Relaxed structures from a DFT study of an O vacancy holding one H in amorphous In-Y oxide (In:Y = 5:1)

They can include metastable forms and reference structures, such as a clean host or a free molecule. Learned potentials proposed many of the starting structures, and made any amorphous part.

A periodic cell (HIn50O89Y10, charge -1), relaxed in HSE06:
150
Lattice="12.6432 0 0 0 12.6432 0 0 0 12.6432" pbc="T T T"
Y 10.014 3.42 0.027
In 6.99 5.104 0.102
O 10.811 9.383 0.056
O 9.6 1.278 0.182
In 0.594 5.423 0.237
In 10.14 7.127 0.24
O 6.454 0.027 0.33
O 9.027 5.349 0.484
O 12.48 7.25 0.733
In 3.981 6.072 0.808
O 6.253 6.95 0.858
O 2.314 4.548 1.018
O 12.027 3.952 1.08
O 2.666 11.874 1.143
In 6.523 2.002 1.169
O 8.93 11.688 1.292
O 11.973 0.969 1.384
O 4.436 2.104 1.538
O 7.356 9.533 1.538
In 0.815 2.426 1.592
In 3.416 9.95 1.577
O 3.653 7.893 1.691
O 1.128 9.601 1.742
In 9.774 9.952 1.92
In 0.539 11.796 1.869
O 6.699 3.985 2.127
O 9.512 7.87 2.111
In 6.963 11.525 2.112
O 9.684 3.133 2.345
Y 9.943 0.822 2.475
In 7.287 7.742 2.546
O 4.927 11.23 2.522
O 7.59 0.964 2.61
In 3.713 0.36 2.726
In 0.377 7.756 2.733
O 11.277 11.309 2.675
O 1.631 0.845 2.875
O 4.141 5.445 2.995
O 11.571 6.148 3.329
H 1.757 6.671 3.35
O 0.961 3.378 3.491
In 5.224 3.553 3.511
Y 11.44 3.975 3.481
In 8.307 4.32 3.465
In 4.122 7.521 3.734
In 2.37 4.769 3.94
O 7.93 6.355 3.919
O 3.252 9.443 3.853
O 5.036 1.463 3.978
O 11.331 1.657 4.12
In 10.168 7.502 4.104
O 9.429 9.728 4.082
O 6.013 8.427 4.152
O 12.077 8.636 4.348
O 6.872 11.48 4.449
In 7.057 1.038 4.626
In 0.586 1.145 4.646
In 5.048 10.485 4.553
In 11.348 10.563 4.662
O 7.005 3.298 4.79
O 0.411 11.688 4.838
O 3.45 12.18 4.831
O 9.073 0.44 5.031
O 9.767 4.152 4.964
O 3.857 3.593 5.056
Y 2.095 10.496 5.47
O 4.305 6.788 5.674
In 8.492 10.994 5.737
O 1.943 5.231 5.912
Y 3.873 1.443 5.984
In 10.243 1.992 5.964
O 9.505 7.018 6.017
Y 7.071 7.26 6
O 11.937 3.447 6.111
O 1.526 1.495 6.419
In 10.813 5.283 6.443
O 4.242 10.073 6.445
O 6.257 1.365 6.518
In 0.474 6.845 6.489
O 10.453 10.53 6.577
O 1.707 8.519 6.663
O 7.929 9.191 6.669
In 4.066 4.965 6.764
In 7.061 3.314 6.953
In 1.145 3.639 7.121
O 6.256 5.216 7.102
In 3.786 8.088 7.249
O 9.009 2.846 7.491
In 9.869 8.486 7.484
O 1.8 11.344 7.541
O 3.246 3.211 7.669
O 5.838 8.043 7.686
O 11.001 0.934 7.791
O 8.08 11.757 7.782
O 4.288 0.467 7.958
O 11.807 8.014 8.099
In 0.537 0.393 8.154
In 3.764 11.128 8.208
In 6.529 0.383 8.385
O 1.161 5.716 8.395
In 10.186 11.684 8.491
O 10.719 5.091 8.553
O 4.027 6.166 8.61
O 8.237 7.136 8.609
O 0.175 2.728 8.702
Y 0.785 9.522 8.675
O 5.958 2.633 8.843
Y 7.119 9.52 8.791
O 3.118 9.22 8.904
In 10.708 2.887 8.961
O 12.197 11.316 8.979
In 6.131 6.462 9.094
O 9.407 9.726 9.114
O 5.577 11.136 9.271
In 3.81 1.935 9.353
In 12.232 6.44 9.613
O 1.763 0.851 9.836
In 9.122 5.762 9.918
In 2.589 5.481 9.976
O 7.272 0.788 10.32
In 7.332 2.936 10.329
O 9.317 3.586 10.375
O 0.59 8.174 10.435
O 5.825 8.189 10.394
O 3.032 3.468 10.544
O 7.101 5.191 10.466
In 0.912 2.726 10.647
O 10.031 11.883 10.815
O 0.7 4.884 10.92
Y 3.663 8.684 10.905
O 4.123 0.615 11.116
O 11.564 2.236 11.059
O 10.771 6.274 11.081
In 9.506 9.793 11.144
O 7.474 10.577 11.245
O 2.229 10.292 11.31
In 5.516 11.721 11.346
O 3.046 6.719 11.611
O 8.585 7.995 11.705
In 2.212 12.377 11.676
In 8.331 12.548 11.918
In 11.379 0.404 11.997
Y 0.372 9.346 12.246
In 6.686 8.744 12.271
O 0.216 11.666 12.347
O 7.509 3.04 12.37
O 4.816 9.955 12.383
O 1.76 1.877 12.474
O 4.978 4.552 12.488
In 3.537 3.07 12.58

A periodic cell (In50O90Y10), relaxed in r2SCAN:
150
Lattice="12.6432 0 0 0 12.6432 0 0 0 12.6432" pbc="T T T"
O 10.82 9.369 0.043
Y 10.018 3.46 0.057
In 6.921 5.106 0.08
O 9.574 1.29 0.166
In 0.609 5.5 0.231
In 10.202 7.125 0.234
O 6.47 12.64 0.325
O 8.976 5.386 0.444
In 3.92 6.108 0.81
O 6.143 6.982 0.836
O 12.571 7.343 0.823
In 6.531 1.983 1.144
O 2.246 4.463 1.079
O 2.756 11.996 1.063
O 11.978 4.145 1.228
O 8.958 11.666 1.275
O 11.962 1.081 1.364
In 3.463 10.031 1.421
O 4.45 2.153 1.547
O 7.49 9.465 1.522
In 0.822 2.573 1.58
O 3.292 7.916 1.63
O 1.168 9.88 1.571
In 0.542 11.939 1.809
In 9.804 9.9 1.909
O 6.648 4.003 2.063
In 7.004 11.489 2.101
O 9.695 7.761 2.16
O 9.677 3.14 2.337
Y 9.942 0.818 2.462
In 7.224 7.693 2.53
O 4.962 11.227 2.478
O 7.608 0.967 2.599
In 0.814 8.155 2.581
O 11.282 11.323 2.648
In 3.73 0.383 2.695
O 1.64 0.904 2.824
O 4.129 5.472 2.937
In 5.136 3.574 3.446
In 8.221 4.274 3.412
O 0.9 3.342 3.585
Y 11.39 3.906 3.652
In 3.884 7.521 3.733
O 3.18 9.533 3.737
O 1.74 6.841 3.818
In 2.31 4.792 3.913
O 7.945 6.341 3.881
O 5.02 1.484 3.97
O 5.892 8.397 4.072
O 9.463 9.652 4.084
O 11.306 1.666 4.159
In 10.134 7.507 4.19
O 12.177 8.605 4.255
O 6.885 11.448 4.407
In 5.04 10.461 4.497
In 7.028 1.035 4.6
In 0.612 1.199 4.611
In 11.367 10.561 4.634
O 11.549 5.96 4.699
O 6.874 3.33 4.765
O 0.39 11.741 4.8
O 3.454 12.23 4.796
O 9.049 0.384 5.037
O 3.777 3.632 5.034
O 9.563 3.905 4.957
Y 2.109 10.586 5.398
O 4.337 6.784 5.674
In 0.517 7.026 5.742
In 8.487 10.963 5.731
O 1.782 5.256 5.919
Y 6.904 7.257 5.93
Y 3.847 1.483 5.973
In 10.182 1.915 6.008
O 9.323 6.893 6.058
O 11.796 3.516 6.196
O 1.486 1.541 6.425
O 4.238 10.081 6.407
O 6.279 1.348 6.509
In 10.365 5.09 6.493
O 1.724 8.57 6.484
O 7.911 9.147 6.619
O 10.473 10.482 6.553
In 3.989 4.986 6.764
In 7.011 3.33 6.926
O 6.227 5.246 7.106
In 1.062 3.703 7.167
In 3.745 8.096 7.226
O 9.009 3.005 7.498
O 11.873 7.739 7.542
In 9.829 8.383 7.452
O 1.774 11.358 7.481
O 3.232 3.215 7.648
O 5.804 8.071 7.686
O 10.917 0.931 7.817
O 8.052 11.682 7.802
O 4.287 0.456 7.936
In 0.525 0.404 8.132
In 3.717 11.119 8.193
In 6.504 0.352 8.368
O 1.185 5.559 8.429
Y 0.673 9.451 8.406
In 10.18 11.655 8.479
O 10.676 5.147 8.561
O 3.999 6.208 8.615
O 0.132 2.658 8.706
O 8.241 7.181 8.678
O 5.951 2.641 8.812
Y 7.134 9.502 8.773
O 2.991 9.205 8.865
O 12.203 11.289 8.918
In 10.684 2.904 9.007
In 6.124 6.444 9.061
O 9.504 9.661 9.073
In 3.823 1.949 9.325
O 5.521 11.087 9.284
In 12.233 6.381 9.469
O 1.791 0.843 9.804
In 2.589 5.459 9.987
In 9.095 5.845 10.06
O 0.313 8.27 10.224
O 7.245 0.766 10.307
In 7.329 2.942 10.303
O 9.303 3.633 10.404
O 5.837 8.164 10.381
O 3.031 3.461 10.528
O 7.065 5.194 10.472
In 0.915 2.736 10.639
Y 3.697 8.672 10.846
O 10.047 11.877 10.779
O 0.69 4.87 10.949
O 4.161 0.707 11.134
O 11.546 2.317 11.092
O 10.87 6.24 11.107
In 9.54 9.765 11.108
O 7.511 10.541 11.194
In 5.517 11.75 11.323
O 2.317 10.282 11.393
O 2.905 6.77 11.616
O 8.626 7.921 11.648
In 2.235 12.424 11.645
In 8.343 12.524 11.896
In 11.365 0.456 11.969
Y 0.363 9.423 12.087
In 6.732 8.724 12.232
O 7.486 3.049 12.348
O 0.221 11.732 12.275
O 4.894 4.614 12.418
O 4.886 9.938 12.367
O 1.73 1.888 12.462
In 3.546 3.037 12.549

A periodic cell (HIn50O89Y10, charge +1), relaxed in r2SCAN:
150
Lattice="12.6432 0 0 0 12.6432 0 0 0 12.6432" pbc="T T T"
Y 10.186 3.265 0.009
In 7.065 4.98 0.034
O 10.714 9.325 0.096
O 9.711 1.111 0.192
In 10.28 7.085 0.235
In 0.882 5.488 0.254
O 6.504 12.564 0.29
O 4.181 8.41 0.619
In 4.165 6.203 0.792
O 12.447 7.173 0.797
O 6.355 6.776 0.856
In 6.6 1.908 1.123
O 12.111 4.085 1.145
O 2.366 4.326 1.247
O 2.671 11.954 1.242
O 8.961 11.527 1.331
O 12.108 0.94 1.372
O 7.243 9.423 1.5
O 4.555 2.149 1.58
In 0.919 2.547 1.595
In 3.401 10.021 1.619
O 1.228 9.655 1.675
O 6.756 3.958 2.027
In 9.835 9.795 2.007
In 0.624 11.858 2.042
O 9.362 7.602 2.085
In 7.016 11.444 2.102
O 9.751 3.176 2.271
Y 10.021 0.747 2.474
O 4.983 11.25 2.486
O 7.675 0.921 2.586
In 7.189 7.645 2.569
H 11.416 8.732 2.645
O 11.238 11.332 2.714
In 3.795 0.4 2.75
In 0.375 7.968 2.839
O 1.802 1.066 2.869
O 4.38 5.612 2.87
O 2.051 6.843 3.158
In 5.195 3.567 3.388
In 8.266 4.231 3.417
O 0.893 3.391 3.638
Y 11.468 4.038 3.569
In 2.344 4.84 3.707
O 3.334 9.429 3.712
In 3.996 7.465 3.886
O 5.084 1.489 4.012
O 7.922 6.302 4.003
O 11.361 1.725 4.148
In 9.934 7.329 4.136
O 11.8 6.342 4.214
O 5.965 8.386 4.158
O 9.579 9.485 4.165
O 6.976 11.41 4.417
O 0.583 11.755 4.432
In 5.097 10.491 4.537
In 7.093 1.006 4.587
In 0.673 1.251 4.581
In 11.505 10.508 4.66
O 6.93 3.312 4.755
O 0.271 8.935 4.796
O 3.515 12.158 4.821
O 3.787 3.726 4.924
O 9.693 4.056 4.867
O 9.117 0.391 5.013
Y 2.095 10.409 5.378
In 8.594 10.934 5.735
O 1.776 5.391 5.767
O 4.434 6.842 5.805
Y 3.855 1.493 5.928
In 10.262 1.915 5.96
In 0.527 7.105 6.019
Y 6.925 7.254 6.014
O 9.487 6.812 6.147
O 11.814 3.671 6.213
O 1.511 1.581 6.411
O 4.28 10.038 6.408
O 6.32 1.344 6.48
O 10.576 10.542 6.546
In 10.161 4.918 6.707
In 4.016 5.033 6.733
O 8.002 9.119 6.653
O 1.894 8.494 6.786
In 6.995 3.337 6.909
In 1.103 3.755 7.083
O 6.243 5.252 7.148
O 9.054 3.09 7.375
In 3.849 8.134 7.436
O 1.778 11.359 7.401
In 9.867 8.317 7.55
O 3.266 3.288 7.586
O 10.954 0.967 7.8
O 11.956 7.789 7.778
O 5.894 8.085 7.818
O 8.173 11.711 7.771
O 4.267 0.561 7.906
In 3.783 11.217 8.107
In 0.642 0.436 8.155
In 6.607 0.383 8.307
O 1.226 5.618 8.364
In 10.268 11.649 8.491
Y 0.847 9.547 8.579
O 0.254 2.659 8.686
O 10.676 5.051 8.722
O 4.02 6.234 8.695
O 6.051 2.607 8.796
O 8.278 7.156 8.755
Y 7.179 9.596 8.774
In 10.795 2.782 9.046
O 3.16 9.435 8.998
O 12.282 11.372 8.975
O 9.524 9.684 9.063
O 5.657 11.246 9.124
In 6.16 6.447 9.169
In 3.887 2.054 9.304
In 12.244 6.266 9.442
O 1.937 0.801 9.841
In 2.564 5.478 10.005
In 9.153 5.886 10.236
O 7.309 0.68 10.319
In 7.42 2.862 10.308
O 9.404 3.44 10.401
O 7.135 5.101 10.449
O 3.005 3.524 10.51
O 5.608 8.094 10.559
O 1.144 8.671 10.579
In 0.982 2.696 10.656
O 10.919 7.04 10.793
O 10.104 11.716 10.842
O 0.566 4.855 10.934
Y 3.48 8.666 11.023
O 11.663 2.098 11.08
In 9.488 9.596 11.094
O 4.335 1.123 11.228
O 7.421 10.426 11.188
In 5.538 11.975 11.15
O 3.772 10.84 11.571
O 8.549 7.822 11.694
O 2.712 6.546 11.846
In 2.425 12.518 11.775
In 8.411 12.386 11.935
In 11.522 0.231 11.994
In 6.672 8.586 12.278
O 0.47 11.546 12.256
O 7.622 2.944 12.355
O 4.988 4.605 12.383
Y 0.204 9.284 12.384
O 1.837 1.88 12.464
In 3.692 2.997 12.509
O 9.238 5.293 12.511

A periodic cell (HIn50O89Y10, charge +1), relaxed in HSE06:
150
Lattice="12.6432 0 0 0 12.6432 0 0 0 12.6432" pbc="T T T"
Y 10.167 3.262 0.029
In 7.038 4.975 0.045
O 10.738 9.327 0.067
O 9.703 1.103 0.201
In 0.851 5.477 0.235
In 10.275 7.095 0.223
O 6.52 12.557 0.263
O 4.053 8.399 0.648
In 4.149 6.223 0.773
O 6.347 6.787 0.842
O 12.454 7.17 0.799
In 6.589 1.899 1.121
O 12.087 4.075 1.139
O 2.33 4.325 1.204
O 8.946 11.495 1.332
O 2.673 11.949 1.256
O 12.106 0.954 1.383
O 7.125 9.424 1.467
O 4.556 2.143 1.569
In 0.914 2.561 1.587
O 1.219 9.673 1.722
In 3.387 10.024 1.672
O 6.746 3.952 2.036
In 9.887 9.81 2
In 0.628 11.881 2.045
O 9.357 7.661 2.066
In 7.001 11.434 2.079
O 9.735 3.162 2.272
Y 10.006 0.75 2.481
In 7.188 7.663 2.546
O 4.978 11.269 2.505
O 7.644 0.898 2.575
H 11.436 8.745 2.631
O 11.242 11.355 2.711
In 3.788 0.408 2.761
O 1.808 1.092 2.867
O 4.335 5.62 2.851
In 0.373 7.962 2.855
O 2.03 6.857 3.271
In 5.182 3.577 3.385
In 8.255 4.23 3.419
O 0.887 3.412 3.619
Y 11.458 4.025 3.558
O 3.358 9.423 3.743
In 2.321 4.855 3.76
In 4.003 7.456 3.9
O 5.061 1.508 4.017
O 7.938 6.319 3.968
In 9.921 7.341 4.137
O 11.364 1.714 4.154
O 11.771 6.356 4.189
O 5.972 8.364 4.159
O 9.616 9.484 4.16
O 6.981 11.394 4.427
O 0.62 11.753 4.399
In 5.103 10.497 4.544
In 7.069 1.003 4.577
In 0.672 1.249 4.57
In 11.533 10.528 4.641
O 6.917 3.317 4.745
O 9.698 4.056 4.839
O 0.273 8.944 4.81
O 3.529 12.157 4.835
O 3.79 3.758 4.926
O 9.081 0.438 4.988
Y 2.108 10.415 5.389
In 8.611 10.921 5.716
O 1.732 5.389 5.799
O 4.425 6.842 5.822
Y 3.852 1.494 5.938
In 10.255 1.896 5.96
In 0.535 7.129 6.019
Y 6.922 7.253 6.007
O 9.478 6.768 6.146
O 11.812 3.644 6.214
O 1.505 1.571 6.398
O 4.299 10.033 6.414
O 6.312 1.348 6.474
O 10.59 10.756 6.46
In 10.161 4.88 6.683
O 8.065 9.088 6.66
In 4.037 5.03 6.754
O 1.901 8.497 6.811
In 6.993 3.337 6.892
In 1.094 3.746 7.094
O 6.25 5.25 7.133
O 9.036 3.092 7.34
In 3.872 8.136 7.447
O 1.806 11.352 7.412
O 3.27 3.285 7.577
In 9.827 8.161 7.651
O 10.912 0.991 7.82
O 11.946 7.754 7.79
O 5.932 8.097 7.83
O 8.157 11.692 7.758
O 4.258 0.56 7.908
In 3.804 11.21 8.105
In 0.67 0.431 8.16
In 6.618 0.397 8.295
O 1.247 5.586 8.4
In 10.287 11.647 8.437
Y 0.876 9.555 8.597
O 0.258 2.635 8.688
O 10.684 4.999 8.695
O 4.044 6.222 8.687
Y 7.212 9.662 8.732
O 6.067 2.602 8.79
O 8.31 7.088 8.799
O 12.292 11.377 8.924
O 3.189 9.427 8.999
O 9.566 9.676 9.036
In 10.796 2.764 9.057
O 5.673 11.268 9.115
In 6.171 6.466 9.187
In 3.892 2.051 9.303
In 12.241 6.188 9.432
O 1.935 0.797 9.854
In 2.595 5.463 10.008
O 7.318 0.685 10.306
In 7.408 2.86 10.314
In 9.164 5.798 10.261
O 9.393 3.445 10.399
O 3.01 3.51 10.504
O 7.12 5.097 10.461
O 5.583 8.057 10.605
O 1.17 8.777 10.62
In 0.984 2.683 10.655
O 10.926 6.92 10.799
O 10.116 11.729 10.841
O 0.576 4.822 10.935
Y 3.475 8.693 11.048
O 11.658 2.1 11.085
In 9.512 9.627 11.073
O 7.456 10.419 11.141
In 5.534 12.005 11.134
O 4.34 1.14 11.219
O 3.783 10.877 11.544
O 8.596 7.849 11.681
O 2.711 6.546 11.808
In 2.428 12.522 11.786
In 8.417 12.384 11.919
In 11.519 0.245 12.01
In 6.726 8.578 12.238
O 0.465 11.569 12.281
O 7.589 2.945 12.354
O 4.968 4.61 12.407
Y 0.227 9.308 12.429
O 1.836 1.876 12.464
In 3.676 3.007 12.515
O 9.216 5.293 12.54

A periodic cell (HIn50O89Y10, charge +1), relaxed in r2SCAN:
150
Lattice="12.6432 0 0 0 12.6432 0 0 0 12.6432" pbc="T T T"
O 9.598 1.144 0.13
Y 10.046 3.287 0.057
In 7.03 5.098 0.092
O 10.737 9.324 0.112
In 0.658 5.436 0.295
In 10.198 7.066 0.269
O 6.421 12.624 0.253
O 9.12 5.29 0.418
In 4.014 6.085 0.803
O 6.229 6.923 0.893
O 12.469 7.235 0.864
O 2.915 11.896 1.003
In 6.533 1.986 1.122
O 12.037 3.953 1.085
O 2.365 4.54 1.055
O 11.959 0.88 1.322
O 8.896 11.611 1.298
In 0.804 2.413 1.548
O 4.469 2.192 1.636
O 7.354 9.446 1.658
O 1.271 9.649 1.697
In 3.544 9.979 1.665
O 3.49 7.866 1.784
In 0.556 11.732 1.902
In 9.689 9.852 1.965
O 6.689 3.998 2.089
O 9.531 7.734 2.136
In 6.947 11.509 2.08
O 9.706 2.963 2.341
Y 9.954 0.667 2.451
O 1.63 0.786 2.644
O 7.559 0.934 2.594
In 7.3 7.594 2.591
O 11.268 11.136 2.636
In 3.731 0.422 2.73
O 4.966 11.272 2.715
In 0.997 7.736 2.754
O 4.188 5.472 2.975
In 8.265 4.202 3.416
O 1.004 3.233 3.505
In 5.118 3.561 3.479
Y 11.426 3.62 3.604
O 11.511 5.829 3.693
In 2.221 4.902 3.751
In 4.07 7.454 3.808
O 3.411 9.489 3.948
O 8.103 6.291 3.995
O 5.014 1.486 4.084
In 10.194 7.415 4.111
O 11.465 1.429 4.207
O 9.568 9.544 4.15
H 12.248 5.88 4.334
O 6.035 8.194 4.292
O 12.261 8.295 4.531
O 7.026 11.408 4.451
O 0.551 11.511 4.482
In 0.857 1.005 4.582
In 7.031 1.023 4.619
In 5.343 10.241 4.633
In 11.533 10.332 4.627
O 2.994 0.05 4.816
O 6.867 3.341 4.784
O 9.606 3.829 4.923
O 9.07 0.426 5.028
O 3.667 3.787 5.05
O 1.03 5.364 5.476
Y 2.302 10.726 5.5
O 3.667 6.801 5.757
In 8.662 11.014 5.75
In 10.29 1.841 6.005
Y 3.822 1.632 6.062
O 11.749 3.523 6.148
O 9.735 6.86 6.103
Y 7.312 7.195 6.106
In 0.695 7.173 6.355
O 1.405 1.669 6.467
O 4.396 10.35 6.506
O 6.36 1.363 6.558
In 10.214 4.883 6.649
O 1.772 8.853 6.632
O 8.102 9.175 6.637
O 10.642 10.53 6.572
In 4.146 5.049 6.804
In 7.037 3.344 6.929
In 1.026 3.798 7.033
O 6.278 5.305 7.023
In 3.869 8.289 7.222
In 10.004 8.501 7.441
O 9.066 3.163 7.504
O 1.844 11.53 7.549
O 3.168 3.398 7.644
O 5.9 8.103 7.582
O 8.158 11.704 7.795
O 10.918 1.011 7.891
O 12.007 7.984 7.872
O 4.31 0.628 8.024
In 0.57 0.572 8.188
O 1.26 5.857 8.225
In 6.592 0.408 8.407
O 8.242 7.106 8.51
In 3.722 11.325 8.502
O 10.796 5.216 8.625
O 4.098 6.262 8.63
Y 0.822 9.704 8.588
In 10.22 11.702 8.581
O 0.152 2.875 8.694
O 5.983 2.82 8.818
Y 7.165 9.626 8.752
O 3.121 9.27 8.867
O 12.259 11.485 9.025
In 10.723 2.904 9.086
In 6.162 6.535 9.108
O 9.512 9.655 9.091
O 5.704 11.294 9.336
In 3.884 2.16 9.365
In 12.327 6.519 9.512
O 1.843 1.041 9.824
In 2.625 5.62 9.962
In 9.168 5.934 10.027
O 7.64 0.951 10.132
In 7.416 3.045 10.295
O 5.806 8.27 10.352
O 0.819 8.49 10.445
O 2.983 3.649 10.532
O 9.413 3.752 10.46
O 7.15 5.269 10.482
In 0.925 2.871 10.629
O 3.257 11.115 10.682
O 10.081 11.744 10.826
O 0.661 5.069 10.89
O 10.848 6.84 10.915
Y 3.7 8.775 10.864
O 11.607 2.185 11.068
In 9.5 9.637 11.129
O 7.531 10.489 11.224
O 4.294 1.169 11.282
In 5.204 11.764 11.421
O 3.051 6.831 11.64
O 8.525 7.84 11.716
In 2.25 12.637 11.695
In 8.297 12.471 11.806
In 11.428 0.285 11.95
In 6.692 8.731 12.301
O 0.395 11.554 12.277
O 1.759 1.976 12.432
O 7.562 3.028 12.356
O 5.009 4.582 12.424
Y 0.207 9.231 12.362
In 3.666 3.005 12.496
O 4.839 9.852 12.525

A periodic cell (HIn50O89Y10, charge +1), relaxed in HSE06:
150
Lattice="12.6432 0 0 0 12.6432 0 0 0 12.6432" pbc="T T T"
Y 10.021 3.293 0.043
O 9.6 1.148 0.117
In 7.021 5.1 0.101
O 10.764 9.357 0.089
In 0.613 5.404 0.296
In 10.161 7.075 0.251
O 6.447 12.635 0.261
O 9.105 5.287 0.41
In 3.995 6.108 0.795
O 12.455 7.217 0.842
O 6.275 6.935 0.889
O 2.373 4.601 0.991
O 2.858 11.896 1.021
In 6.512 1.988 1.139
O 12.025 3.907 1.068
O 11.952 0.829 1.276
O 8.944 11.62 1.38
O 4.447 2.178 1.632
In 0.769 2.356 1.554
O 1.308 9.615 1.644
O 7.359 9.472 1.672
In 3.566 9.987 1.658
O 3.605 7.893 1.786
In 0.595 11.713 1.753
In 9.772 9.872 1.978
O 6.677 3.986 2.107
O 9.554 7.766 2.128
In 6.966 11.518 2.089
O 9.703 2.973 2.328
Y 9.956 0.703 2.442
O 7.547 0.941 2.603
In 7.305 7.627 2.59
O 1.566 0.723 2.694
In 0.976 7.733 2.75
O 11.42 11.075 2.669
O 4.967 11.296 2.701
In 3.702 0.423 2.755
O 4.153 5.466 2.989
O 1.003 3.259 3.447
In 8.258 4.205 3.417
In 5.116 3.567 3.497
Y 11.427 3.635 3.596
O 11.506 5.838 3.685
In 2.225 4.893 3.777
In 4.062 7.462 3.813
O 8.104 6.307 3.969
O 3.402 9.505 3.95
O 4.996 1.497 4.092
In 10.183 7.417 4.105
O 9.588 9.56 4.142
O 11.446 1.458 4.178
H 12.248 5.918 4.305
O 6.027 8.202 4.285
O 12.254 8.282 4.531
O 7.003 11.411 4.468
In 0.797 0.948 4.619
In 7.017 1.023 4.624
In 5.325 10.244 4.623
In 11.536 10.304 4.674
O 2.993 0.031 4.818
O 6.874 3.333 4.783
O 9.618 3.852 4.897
O 0.44 11.553 4.932
O 9.054 0.431 5.042
O 3.675 3.785 5.061
O 1.051 5.364 5.495
Y 2.314 10.724 5.546
In 8.64 11.005 5.747
O 3.701 6.808 5.769
In 10.277 1.852 5.991
Y 3.797 1.629 6.065
O 11.746 3.525 6.138
O 9.721 6.855 6.09
Y 7.296 7.192 6.104
In 0.696 7.162 6.375
O 1.4 1.667 6.462
O 4.405 10.328 6.512
O 6.364 1.371 6.564
In 10.215 4.884 6.632
O 1.778 8.834 6.649
O 8.081 9.161 6.633
O 10.574 10.492 6.59
In 4.15 5.05 6.815
In 7.034 3.346 6.927
In 1.018 3.792 7.04
O 6.275 5.297 6.998
In 3.877 8.288 7.238
In 9.981 8.487 7.444
O 9.065 3.174 7.463
O 3.164 3.398 7.636
O 5.904 8.089 7.601
O 1.891 11.515 7.607
O 11.986 7.965 7.848
O 8.151 11.698 7.79
O 10.904 1.015 7.872
O 4.319 0.632 8.035
In 0.588 0.552 8.175
O 1.256 5.862 8.246
In 6.589 0.392 8.387
O 8.252 7.063 8.497
In 3.743 11.317 8.523
In 10.223 11.684 8.533
O 10.802 5.189 8.605
O 4.12 6.235 8.647
Y 0.82 9.688 8.576
O 0.153 2.866 8.691
Y 7.176 9.619 8.74
O 5.976 2.857 8.815
O 3.121 9.25 8.892
O 12.253 11.473 8.957
In 10.729 2.889 9.061
In 6.177 6.533 9.115
O 9.497 9.643 9.1
O 5.719 11.279 9.327
In 3.896 2.173 9.362
In 12.316 6.525 9.522
O 1.832 1.048 9.826
In 2.629 5.634 9.975
In 9.176 5.864 9.981
O 7.553 0.949 10.142
In 7.38 3.041 10.306
O 9.388 3.695 10.423
O 5.875 8.285 10.357
O 0.684 8.449 10.399
O 2.985 3.651 10.528
O 7.16 5.271 10.487
In 0.929 2.877 10.621
O 3.309 11.128 10.695
O 10.075 11.782 10.791
O 0.68 5.071 10.894
O 10.818 6.713 10.932
Y 3.805 8.798 10.86
O 11.614 2.193 11.055
In 9.502 9.69 11.132
O 4.285 1.175 11.283
O 7.543 10.539 11.258
In 5.251 11.789 11.409
O 3.097 6.889 11.601
In 2.285 0.012 11.67
O 8.549 7.915 11.74
In 8.3 12.51 11.788
In 11.431 0.295 11.906
O 0.407 11.549 12.197
In 6.725 8.763 12.328
Y 0.213 9.186 12.339
O 1.756 1.982 12.447
O 7.53 3.026 12.362
In 3.646 3.036 12.509
O 5.002 4.6 12.451
O 4.876 9.888 12.527
